First-principles data

When a silver dopant on a hafnium site (Ag_Hf) in HZO (Pc) (net spin 0 μB at charge -1 and 1 μB at charge -2) is calculated with DD-r2SCAN (remark: such barriers missed their lab check, and real ones can be far lower), the classical capture barrier from the configuration-coordinate curves (electron capture at charge -1) is 1.92 eV and the Marcus capture barrier (electron capture at charge -1) is 2.36 eV.
We ran r2SCAN on an In atom (bonded to 5 O; 3.28 Å from the defect) at an O vacancy holding two H (charge 0; as two H on metals; the missing O was bonded to 3 In and 1 Ga; nearest metals Ga at 1.9 Å, In at 2.3 Å, In at 2.4 Å, In at 2.8 Å and Zn at 3.3 Å) in amorphous InGaZnO4 of low density (5.53 g/cm³) (remark: such values missed their lab check, which had only other elements; a learned potential made the glass; includes a lasting rearrangement of the glass) and found that its quadrupole coupling C_Q of ¹¹⁵In is 171 MHz and its field-gradient asymmetry η is 0.40.
When Si2H6 adsorbed on Si-terminated CoSi2(111) precovered with 4.0 (Cp) per nm² (1.49 nm² cell) is calculated with RPBE//rev-vdW-DF2 (remark: the same calculation in rev-vdW-DF2 missed its lab check on clean surfaces; the layer has a lower arrangement that the search missed), the adsorption energy (negative if bound) is 0.26 eV.
When dissolved Bi in TiSi (Pnma) (rich limits set by the pure elements or spontaneous vacancies, ignoring other compounds) is calculated with PBEsol on r2SCAN geometries (remark: the same calculation in r2SCAN missed its lab check; this route is in doubt), the equilibrium activation energy of diffusion by Si vacancies, from its most stable site (Ti-rich) is 3.83 eV and the equilibrium activation energy of diffusion by Si vacancies, from its most stable site (Si-rich) is 5.54 eV.
When a substitutional magnesium atom (Mg_Ge) in germanium-I (at the measured lattice, charge -1, spin 1/2, about Cs symmetry, nucleus: Ge with 4 Ge at 2.45 Å, 3.89 Å from the atom with the most spin) is calculated with HSE06 (remark: not fully relaxed; probably depends on the cell's size; sensitive to the k-mesh; the isotropic part lacks core polarization), the principal ⁷³Ge hyperfine value (smallest in size) is -0.86 MHz, the principal ⁷³Ge hyperfine value (middle in size) is -0.91 MHz and the principal ⁷³Ge hyperfine value (largest in size) is -6.75 MHz.
We ran HSE06 on r2SCAN geometries on an In atom (bonded to 6 O; 3.60 Å from the defect) at interstitial H (charge -1; as a hydroxyl; nearest metals Ga at 2.5 Å, In at 2.7 Å, Ga at 2.7 Å, In at 2.9 Å and Ga at 3.1 Å) in amorphous mixed oxide of indium, gallium and zinc in the atomic proportions 3:1:1 (remark: such values missed their lab check, which had only other elements; a learned potential made the glass; it may ionize in a larger cell; metals trap two of the electrons, and in HSE06 such forms are almost never as stable as charge +1; includes a lasting rearrangement of the glass) and found that its quadrupole coupling C_Q of ¹¹⁵In is -201 MHz.
When a Cl atom (in Cl3Hf; bonded to Hf, and to Ga of the surface; one of 2 alike) of reacted HfCl4 (split into Cl3Hf (on Ga and O) and Cl (on Ga)) on bare (010) face of beta-Ga2O3 (coverage 0.73 per nm²) is calculated with HSE06 ΔSCF on r2SCAN+rVV10 geometries (remark: not checked against measurements; the surface is metastable, as it has a lower form; other products may be lower), the core-level Cl 2p3/2 binding-energy shift (relative to Cl bonded to Hf in gaseous HfCl4) is -1.44 eV.
We ran r2SCAN with semicore states on a Ga atom (bonded to 5 O at 1.86 to 2.05 Å) in a-In-Ga-O (cation ratio In:Ga = 2:1) (defect-free, quenched sample 8) (remark: such values missed their lab check; a learned potential made the glass) and found that its quadrupole coupling C_Q of ⁷¹Ga is -9.4 MHz.
When the reaction Si2Cl6* → 2 SiCl3* on Si-terminated C54-TiSi2(111) precovered with 1.7 C6H6 per nm² (1.82 nm² cell) is calculated with harmonic transition-state theory on optB88-vdW//rev-vdW-DF2 (remark: the same calculation in rev-vdW-DF2 missed its lab check on clean surfaces' barriers; only an estimate, as no saddle converged; may be too fast, as any rise to the separated fragments isn't counted), the log10 of the forward rate constant in s⁻¹ (200 °C) is 6.6, the log10 of the forward rate constant in s⁻¹ (300 °C) is 7.7, the log10 of the forward rate constant in s⁻¹ (400 °C) is 8.4 and the log10 of the reaction probability per collision from the gas (300 °C, if the layer doesn't block it) is -1.2.
When a sulfur–carbon defect pair (S_Si–C_i) in diamond cubic silicon (in its lowest form at each charge) is calculated with r2SCAN, the lowest principal value of the elastic dipole (positive if it expands the crystal) (charge +1, Fermi level at the valence band top) is -3.8 eV, the middle principal value of the elastic dipole (positive if it expands the crystal) (charge +1, Fermi level at the valence band top) is 0.7 eV and the highest principal value of the elastic dipole (positive if it expands the crystal) (charge +1, Fermi level at the valence band top) is 14.4 eV.
When Br on O's site in tetragonal PbTiO3 (P4mm) (on the 1b site with 1 Ti neighbours at a mean 1.76 Å) is calculated with HSE06 (remark: this method missed its lab check on levels), the zero phonon line (hole capture at charge 0) is 2.40 eV, the relaxation energy (hole capture at charge 0) is 0.88 eV, the mean phonon energy (hole capture at charge 0) is 83 meV, the lower bound on the Huang Rhys factor (hole capture at charge 0) is 10.6, the classical barrier to nonradiative capture (hole capture at charge 0) is 0.65 eV and the emission peak if radiative (hole capture at charge 0) is 1.52 eV.
When a Zn atom (bonded to 3 O at 1.84 to 2.02 Å; 3.5 Å from the defect's centre; 0.3 Å into the amorphous In3GaZn2O8 from the interface) at an In vacancy with added 2 H (charge -1; 2.0 Å into the amorphous In3GaZn2O8 from the interface) in a stack of a-Al2O3/a-In3GaZn2O8 stack is calculated with HSE06 (remark: one small model of the interface), the intrinsic-atomic-orbital (IAO) charge of Zn (ground state) is 1.53 e.
We ran PBEsol on HSE06 geometries on an iron dopant on a silicon site (Fe_Si) in zinc-blende SiGe (an ordered alloy, charge 0, spin 2, about C3v symmetry, nucleus: Si with 4 Ge at 2.38 to 2.41 Å, 3.96 Å from the atom with the most spin, mean of 6 alike) (remark: not a gapped ground state in this method) and found that its net spin on the atom (in its Voronoi cell) is 0.035 electrons.
When the band of the symmetric Ru-C stretch of CH bonded to two C and Ru (one mode per cell) at the reacting site before the step O-Ru(C5H5)* + H2O + H2O → O-Ru(OH)* + CpH + H2O (earlier: RuCp2 binds at O-H and loses Cp as CpH) on α-cristobalite SiO2(101) with 4.9 single silanols per nm² (1.6 nm² cell) is calculated with PBEsol (remark: such values missed their lab check in r2SCAN+rVV10; less sure, as it couples to atoms that were held), the harmonic wavenumber is 439 cm-1.
When Sc on Al's site next to Ti on Al's site in wurtzite AlN (P63mc) (charge 0, spin 1/2, about Cs symmetry, nucleus: Al with 4 N at 1.87 to 1.90 Å, 3.16 Å from the atom with the most spin, mean of 2 alike) is calculated with HSE06 (remark: the isotropic part lacks core polarization), the isotropic ²⁷Al hyperfine coupling a is 13.8 MHz and the axial ²⁷Al hyperfine coupling b (A∥ = a + 2b) is 1.12 MHz.
When a carbon–carbon defect pair (C_O–C_O) in monoclinic zirconia (charge -1, spin 1/2, on the O site with 4 Zr at a mean 2.21 Å and the O site with 3 Zr at a mean 2.09 Å, about C1 symmetry, nucleus: O with 3 Zr at 2.03 to 2.16 Å, 2.99 Å from the atom with the most spin) is calculated with HSE06 (remark: this charge is never the stable one), the net p spin on the atom (in its PAW sphere) is 0.014 electrons.